Calculations on a Zn atom (bonded to 2 O at 1.93 to 1.96 Å, 1 Zn at 2.57 Å and 1 Al at 2.64 Å; 1.7 Å from the defect's centre; 0.7 Å into the amorphous In3GaZn2O8 from the interface) at an O vacancy (charge 0; 0.4 Å into the amorphous Al2O3 from the interface) in a stack of amorphous Al2O3 on amorphous In3GaZn2O8 with PBEsol ΔSCF on HSE06 geometries (remark: atoms' shifts narrowly missed their lab check; one small model of the interface) yield a Zn 2p binding energy shift with respect to the same atom without the defect of 0.11 eV, an initial-state component of the Zn 2p CLS vs. the same atom in the defect-free cell of 0.85 eV and a final-state contribution to the Zn 2p core-level shift relative to the same atom without the defect of -0.74 eV.
With r2SCAN+rVV10, we obtain for the reaction O-H* + O-SnMe3* → (O)2SnMe2* + CH4 (later ligand exchange; following O-H* + SnMe4 → O-SnMe3* + CH4; the grafted Sn is bonded to one O of the surface) on amorphous SiO2 with 4.1 OH per nm² (1.45 nm² cell) (remark: may be largely strain; one patch of a glass that a learned potential made) a post-reaction HOMO level of the slab relative to E_vac (any gaseous by-product removed) of -7.37 eV, an E_LUMO of the reacted slab vs. vacuum (any gas-phase product removed) of -1.53 eV and a Δμz per cell (z outward, surface after the step minus surface before, any gaseous product removed) of 0.11 e Å.
With RPBE on r2SCAN geometries, we obtain for an additional beryllium atom in the amorphous Ti42Si8N50 matrix (geometry-optimized from the largest cavities, site average) (remark: the same calculation in r2SCAN missed its lab check; a learned potential made the glass; single hops understate the barrier to diffusion) a migration barrier of the lowest-energy single hop, relative to its starting site of 0.93 eV and an E_sol at the TS of the minimum-barrier hop (vs. bulk Be) of 0.49 eV.
Calculations on an Os(Ti) center in tetragonal SrTiO3 (I4/mcm) (charge +3, spin 1/2, about C1 symmetry, nucleus: Os with 6 O at 1.82 to 1.89 Å, part of the defect and with the most spin) with DD-PBE0 on HSE06 geometries (remark: transition-metal guests' couplings missed their lab check; some of the distortion may be the host's own; the orbital term is left out, and may be large; the isotropic part lacks core polarization) yield a dipolar hyperfine coupling constant T of ¹⁸⁹Os (A∥ = A_iso + 2T) of -74.2 MHz.
Calculations on Au on Si's site next to N on Si's site in diamond cubic Si (Fd-3m) (net spin 2 μB at charge 0 and 1 μB at charge -1) with DD-r2SCAN (remark: the spin is unsure; from an extrapolated curve; such barriers missed their lab check, and real ones can be far lower) yield an Eb,n (classical, CC diagram, q = 0 before capture) of 0.15 eV and a ΔEb for hole capture, q = -1 (classical, from potential energy curves along the configuration coordinate) of 0.56 eV.
Calculations on Mn migration by the vacancy mechanism in HfB2 (P6/mmm) (on Hf's site, paired with a vacancy of Hf) with RPBE on r2SCAN geometries (remark: not checked against measurements; activation energies built on it missed their lab check) yield a migration energy in the (001) plane of 5.05 eV, an upper bound on the migration barrier for three-dimensional diffusion of 8.28 eV and a highest transition-state energy among the impurity hops, referenced to the ground-state impurity–vacancy complex of 2.32 eV.
With r2SCAN ΔSCF on HSE06 geometries, we obtain for a Si atom (bonded to 3 O at 1.66 to 1.70 Å and 1 Si at 2.39 Å; 1.5 Å from the defect's centre; 1.9 Å into the amorphous SiO2 from the interface) at an O vacancy (charge 0; 3.1 Å into the amorphous SiO2 from the interface) in a stack of SiO2 on (11-20)-oriented SiC (4H polytype) (remark: atoms' shifts narrowly missed their lab check; one small model of the interface; the frozen core made Si's shifts 12% too large in test molecules) a Si 2p binding energy shift with respect to the same atom without the defect of -0.67 eV.
With DD-r2SCAN, we obtain for a Ge(Y) center in cubic Y2O3 (Ia-3) (Y site in a shell of 6 O, mean radius 2.28 Å, charge states +1 and 0 with net moments of 0 μB and 1 μB respectively) (remark: one charge is never the lowest (negative U)) a mass-weighted displacement ΔQ between charge states +1 and 0 of 5.09 amu^½ Å and a maximum displacement of any atom between the q = +1 and q = 0 geometries of 0.93 Å.
Calculations on a P(Ta) center in LiNbO3-type LiTaO3 with G0W0@r2SCAN + r2SCAN relaxation energies (remark: the carriers may be the host's own; a charge may not be stable; the host's gap is unsure; the carriers probably lie mostly on the host's atoms; not converged with the cell's size; not checked against measurements) yield a (2+/4+) charge transition level above the VBM of 1.65 eV.
Calculations on the V_Ta–S complex in TaN (P-62m) (lowest in energy of the symmetry-distinct Ta sites) with r2SCAN+rVV10 on rescaled r2SCAN geometries (remark: not checked against measurements; the small cell strains the interstitial, raising its energy; includes the vacancy's move to another kind of site) yield a log10 of the vacancy concentration per host atom required to trap 50% of the S at 100 °C of -31.9, a log10 of the vacancy concentration per host atom required to trap 50% of the S at 400 °C of -17.9 and a log10 of the vacancy concentration per host atom required to trap 50% of the S at 800 °C of -11.4.
With PBEsol on HSE06 geometries, we obtain for Hf on Al's site next to Mg on Al's site in θ-Al2O3 (C2/m) (charge +1, spin 1/2, on the Al site with 6 O at a mean 1.93 Å and the Al site with 6 O at a mean 1.93 Å, about C1 symmetry, nucleus: O with 3 Al at 1.76 to 1.89 Å, 2.93 Å from the atom with the most spin) (remark: HSE06, which gave the structure, may spread the hole too far) an a_iso(¹⁷O) of -4.94 MHz, an anisotropic ¹⁷O hyperfine coupling constant b (A∥ = a + 2b) of -9.98 MHz, a ¹⁷O CQ of 1.74 MHz and a net unpaired spin inside the atomic Voronoi polyhedron of 0.062 electrons.
Calculations on an O atom (bonded to 2 Ga and 2 Zn; 3.91 Å from the defect) at an O vacancy holding one H (charge -1; as H on metal; the missing O was bonded to 1 Ga and 2 Zn; nearest metals Zn at 1.3 Å, Zn at 2.0 Å, Ga at 2.7 Å, Ga at 3.2 Å and Ga at 3.4 Å) in amorphous GaZnO_x (Ga/Zn = 1/2) with DFT-r2SCAN (remark: not checked against measurements; a learned potential made the glass; metals trap two of the electrons, and in HSE06 such forms are almost never as stable as charge +1; without the cell's charged background, about 0.2 eV higher per unit of positive charge; with the core hole its sign may differ) yield an initial-state O 1s core-level binding energy shift relative to the O average in the defect-free film of -0.29 eV and a change in the atom's initial-state O 1s binding energy on introducing the defect of 0.05 eV.
Calculations on an isolated Hf adatom on Re(0001) with transition-state theory on RPBE with r2SCAN+rVV10's prefactor (remark: the same calculation in r2SCAN+rVV10 missed its lab check on barriers) yield a hopping rate per path in the easiest direction at 25 °C of 7.8e+07 s⁻¹, a hopping rate per path in the easiest direction at 100 °C of 5.7e+08 s⁻¹, a hopping rate per path in the easiest direction at 250 °C of 5.5e+09 s⁻¹ and a hopping rate per path in the easiest direction at 400 °C of 1.9e+10 s⁻¹.
Calculations on anatase-phase TiO2 with 1 Ti replaced by Lu and 1 O replaced by F in a cell of 16 formula units (zero-stress geometry in Pm, lowest-energy atomic arrangement found, directions of the perfect anatase cell, taking a ≤ b) with r2SCAN+rVV10 (remark: not checked against measurements; functionals disagree on whether it's polar; includes local shifts around the defects) yield an average polar shift of Ti in the a direction of 0.000 Å, a polar displacement parallel to b averaged over titanium sites of 0.003 Å and an average Ti polar off-centering along c of 0.017 Å.
With r2SCAN on r2SCAN+rVV10 geometries, we obtain for one Ar atom in amorphous WO3 (at one cell's bottleneck, centred 2.92 Å from the nearest atom of the undisturbed glass, closest contact Ar to O 2.99 Å) (remark: not checked against measurements; a learned potential made the glass; its cells are open ones, with large voids) an activation energy for permeation, from the gas phase to the top of the easiest path through the glass of 0.07 eV and a bottleneck energy of the easiest diffusion path through the glass, relative to the most stable site of 0.14 eV.
Calculations on an O atom (bonded to 4 Zn; 2.87 Å from the defect) at an O vacancy holding one H (charge +1; as H on metal; the missing O was bonded to 2 In and 2 Zn; nearest metals Zn at 2.0 Å, Zn at 2.0 Å, In at 2.2 Å, In at 2.9 Å and Zn at 3.2 Å) in amorphous InZnO_x (In/Zn = 1/5) with DFT-r2SCAN (remark: such values missed their lab check; a learned potential made the glass) yield a ¹⁷O NMR quadrupolar coupling parameter C_Q of -1.92 MHz and an asymmetry ηQ of the quadrupole coupling tensor of 0.52.